- Rb4P2Se9 [C2/c]: r2SCAN+rVV10 Rb 4p orbital occupancy per atom 6.0, rubidium 4p band centre (filled states only, valence band top at zero) -10.36 eV, P 3p orbital occupancy per atom 3.0, Se 4p orbital occupancy per atom 4.5, selenium 4p band centre (filled states only, valence band top at zero) -1.94 eV
- La2YHfN4 [P2/m]: r²SCAN La 5d orbital occupancy per atom 1.5, EF-referenced center of mass of the occupied La 5d partial DOS -2.95 eV, La 4f orbital occupancy per atom 0.2, EF-referenced center of mass of the occupied La 4f partial DOS -2.54 eV, Y 4d orbital occupancy per atom 1.4, EF-referenced center of mass of the occupied Y 4d partial DOS -3.06 eV
- SnLa₂O₅ [Pnma]: r²SCAN La 5d orbital occupancy per atom 1.1, lanthanum 5d band centre (filled states only, valence band top at zero) -1.83 eV, La 4f orbital occupancy per atom 0.2, lanthanum 4f band centre (filled states only, valence band top at zero) -0.86 eV, Sn 5s orbital occupancy per atom 0.7, tin 5s band centre (filled states only, valence band top at zero) -5.83 eV
- TbB₂C₂ [P4/mbm]: r²SCAN Tb 5d orbital occupancy per atom 1.8, EF-referenced center of mass of the occupied Tb 5d partial DOS -4.67 eV, B 2p orbital occupancy per atom 2.3, C 2p orbital occupancy per atom 3.4, EF-referenced center of mass of the occupied C 2p partial DOS -5.53 eV
- double perovskite IrPr₂NaO₆: r²SCAN Pr 5d orbital occupancy per atom 1.2, praseodymium 5d band centre (filled states only, valence band top at zero) -3.86 eV, Ir 5d orbital occupancy per atom 6.3, iridium 5d band centre (filled states only, valence band top at zero) -4.56 eV, O 2p orbital occupancy per atom 4.9, oxygen 2p band centre (filled states only, valence band top at zero) -3.43 eV
- Tl₄UO₁₀P₂ [P4₂/nmc]: r²SCAN Tl 6s orbital occupancy per atom 1.8, thallium 6s band centre (filled states only, valence band top at zero) -2.76 eV, Tl 6p orbital occupancy per atom 0.5, thallium 6p band centre (filled states only, valence band top at zero) -3.26 eV, U 6d orbital occupancy per atom 1.7, uranium 6d band centre (filled states only, valence band top at zero) -4.00 eV
- AlRuNiHf [F4̄3m]: r²SCAN Al 3p orbital occupancy per atom 2.3, EF-referenced center of mass of the occupied Al 3p partial DOS -3.70 eV
- YMg14Bi [Amm2]: r²SCAN Y 4d orbital occupancy per atom 3.0, EF-referenced center of mass of the occupied Y 4d partial DOS -1.57 eV, Bi 6s orbital occupancy per atom 1.8, EF-referenced center of mass of the occupied Bi 6s partial DOS -11.63 eV, Bi 6p orbital occupancy per atom 4.3, EF-referenced center of mass of the occupied Bi 6p partial DOS -3.35 eV